Calculated properties

| compound | space group | case | method | remark | result |
|---|---|---|---|---|---|
| orthorhombic Os$_{3}$Ir$_{7}$Al$_{11}$ | Cmmm, no. 65 | (100) facet, slab: large | DFT (r2SCAN) | - | adsorption energy of CO by r2SCAN -0.88 eV |
| orthorhombic Zr$_{5}$Pd$_{6}$Sn$_{9}$ | P222$_{1}$, no. 17 | (100) facet, slab: large | DFT (r2SCAN) | - | adsorption energy of CO by r2SCAN -0.21 eV |
| monoclinic HfTiO$_{4}$ | P2/c, no. 13 | - | DFT (r2SCAN) | - | adsorption energy of CO by r2SCAN -0.65 eV; adsorption energy of NH3 by r2SCAN -1.51 eV; adsorption energy of CO less that of NH3 by r2SCAN 0.86 eV |
| orthorhombic CsNb$_{2}$O$_{5}$ | Pnma, no. 62 | (001) facet, slab: large | DFT (r2SCAN) | - | adsorption energy of CO by r2SCAN -0.19 eV |
| Pd3Pb3Bi4 | P4/m | slab: large | DFT (r2SCAN) | −0.87 eV on another face | adsorption energy of CO by r2SCAN -1.48 eV |
| Cu2GaS3 | Cc | (31-1) surface | DFT (r2SCAN) | - | adsorption energy of CO by r2SCAN -0.58 eV |
| orthorhombic Lu$_{2}$Hf$_{3}$ZrC$_{3}$N$_{3}$ | Pmma, no. 51 | (001) facet, slab: large | DFT (r2SCAN) | - | adsorption energy of CO by r2SCAN -1.02 eV |
| tetragonal Ag$_{3}$Fe$_{3}$Ga$_{2}$Se$_{8}$ | P$\bar{4}$, no. 81 | (111) facet, slab: large | DFT (r2SCAN) | - | adsorption energy of CO by r2SCAN -0.76 eV |